Q: What does r²SCAN ΔSCF on r²SCAN+rVV10 geometries give for a surface Hf atom (bonded to 6 O, and to C of the adsorbate; 1.3 Å below the adsorbate-free surface's top heavy atom; one of 3 alike) beside intact adsorbed MgCp2 on HfO₂(1̄11) (monoclinic, clean surface) (at a coverage of 0.76/nm²) (remark: its lab check passed, but had no case like this; partly dissociated, with a bond stretched by over 18%; less sure for a transition metal in a compound)?
A: The XPS chemical shift of Hf 4f7/2 from the substrate component is 0.09 eV, the initial-state component of the Hf 4f7/2 binding energy shift with respect to the substrate line is 0.16 eV and the Hf 4f7/2 XPS shift due to final-state effects, measured from the substrate's own peak is -0.07 eV.